Computed values

## Si, substitutional Cu, charge +1, spin 1, about C3v symmetry, nucleus: Si with 3 Si at 2.34 to 2.38 Å and 1 Cu at 2.35 Å, 2.35 Å from the atom with the most spin, mean of 3 alike
DD-PBE0 on HSE06 geometries results
remark: the ground state is unsure; the isotropic part lacks core polarization
²⁹Si isotropic hf coupling (A$_{xx}$ + A$_{yy}$ + A$_{zz}$)/3: -41.9 MHz
anisotropic ²⁹Si hyperfine constant b (A∥ = a + 2b): -13.7 MHz